* cubic BaSi<sub>2</sub>, Pb<sub>Si</sub>, 1 in 32: r²SCAN substitution energy E<sub>sub</sub> 0.4 eV
* monoclinic Co<sub>2</sub>Zr<sub>3</sub>Si<sub>4</sub> in C2/m, No. 12, Hf<sub>Zr</sub> (13-fold site), 1 in 9: vdW-DF2 substitution energy E<sub>sub</sub> 0.2 eV
* tetragonal Pt<sub>6</sub>AuSn in P4/mmm, No. 123, Cu<sub>Au</sub>, 1 in 4: r2SCAN+SOC substitution energy E<sub>sub</sub> -0.5 eV
* LaPdPb in P31m, Sn substituting for Pb, 1 in 9: GGA-PBEsol substitution energy E<sub>sub</sub> -0.6 eV
* orthorhombic perovskite zinc metagermanate, boron on the zinc site, sublattice concentration 1/8: SevenNet-0 (machine-learned potential) substitution energy E<sub>sub</sub> -0.4 eV
* rhombohedral SrAu<sub>2</sub>In in R-3m, No. 166, Cd<sub>In</sub>, 1 in 8: PET-MAD-S 1.6 (machine-learned potential) substitution energy E<sub>sub</sub> 0.2 eV
* K2TiO3 in Cmcm, V substituting for Ti, 1 in 6: GGA-PBEsol substitution energy E<sub>sub</sub> 2.1 eV
* tetragonal TiRhPdGa in I-4m2, No. 119, In<sub>Ga</sub>, 1 in 8: rev-vdW-DF2 (remark: doubtful: it includes the strain energy of another functional's geometry) substitution energy E<sub>sub</sub> 0.8 eV
* tetragonal GeSi<sub>4</sub> in I4<sub>1</sub>/a, No. 88, P<sub>Ge</sub>, 1 in 8: r2SCAN+SOC substitution energy E<sub>sub</sub> 0.4 eV
* tetragonal ZnSb<sub>2</sub> in P4<sub>3</sub>2<sub>1</sub>2, No. 96, Al<sub>Zn</sub>, 1 in 8: r²SCAN substitution energy E<sub>sub</sub> 0.6 eV
* cubic MgLaCuGa in F-43m, No. 216, Pb<sub>Mg</sub>, 1 in 8: HSE (remark: doubtful: it includes the strain energy of another functional's geometry) substitution energy E<sub>sub</sub> 0.2 eV
* C11b Ti<sub>2</sub>Pd, La<sub>Ti</sub>, 1 in 18: WC (remark: doubtful: it includes the strain energy of another functional's geometry) substitution energy E<sub>sub</sub> 1.8 eV
* monoclinic LaY<sub>2</sub>In<sub>3</sub>Te<sub>6</sub> in C2/m, No. 12, Cl<sub>Te</sub> (site 2 of 2), 1 in 18: r²SCAN substitution energy E<sub>sub</sub> -0.3 eV
* hexagonal TiRh<sub>3</sub> in P6<sub>3</sub>/mmc, No. 194, Fe<sub>Rh</sub>, 1 in 18: HSE (remark: doubtful: it includes the strain energy of another functional's geometry) substitution energy E<sub>sub</sub> 0.4 eV
* trigonal HfCo<sub>2</sub>NiSi<sub>5</sub> in P3m1, No. 156, Ge<sub>Si</sub> (site 5 of 5), 1 in 20: GGA-PBEsol substitution energy E<sub>sub</sub> 0.5 eV
* zinc-blende BeS in F-43m, Co substituting for Be, 1 in 27: r²SCAN substitution energy E<sub>sub</sub> 1.8 eV
* hexagonal ZrCo<sub>3</sub>Si<sub>2</sub> in P6/mmm, No. 191, Ge<sub>Si</sub>, 1 in 12: GGA-PBEsol substitution energy E<sub>sub</sub> 1.0 eV
* Cu2ZnSnSe3Te in Cm, In substituting for Zn, 1 in 4: GGA-PBEsol substitution energy E<sub>sub</sub> 0.5 eV
* γ′-TaCo<sub>3</sub>, Pb<sub>Ta</sub>, 1 in 8: DFT-LDA (remark: doubtful: it includes the strain energy of another functional's geometry) substitution energy E<sub>sub</sub> 3.2 eV
* hexagonal HfZrSbAs in P6<sub>3</sub>mc, No. 186, Ti<sub>Zr</sub>, 1 in 8: HSE substitution energy E<sub>sub</sub> 0.8 eV
* tetragonal Hf<sub>2</sub>Ir<sub>2</sub>Co<sub>2</sub>InAl in P-4m2, No. 115, Ni<sub>Co</sub>, 1 in 8: GGA-PBEsol substitution energy E<sub>sub</sub> -0.1 eV
* monoclinic Sn<sub>2</sub>Ge<sub>9</sub>Si<sub>5</sub> in Cm, No. 8, Bi<sub>Ge</sub> (site 2 of 9), 1 in 27: HSE substitution energy E<sub>sub</sub> 1.7 eV
* cubic TiCoNiCu in F-43m, No. 216, Rh<sub>Ni</sub>, 1 in 8: MACE-MPA-0 (machine-learned potential) substitution energy E<sub>sub</sub> -0.3 eV
* monoclinic Ge<sub>4</sub>S<sub>2</sub>SeTe in Cc, No. 9, Sb<sub>Te</sub>, 1 in 4: r²SCAN (remark: doubtful: it includes the strain energy of another functional's geometry) substitution energy E<sub>sub</sub> 1.0 eV